formula	space group	system	method	cleavage energy [J m-2]
In3Se2S	Cm	sheet, 2 monolayers	PBE+D3(BJ)	0.32
Sb4SSe2Te3	Cm	sheet, 3 layers	PET-MAD-S 1.6+D3(BJ) (machine-learned potential)	0.33
HfTaSe4	P2/m	sheet, 1L	r2SCAN+D3(BJ)-ATM	0.32
BiSb3SeTe5	Cm	sheet, 3 monolayers	PBE+D3(BJ)	0.45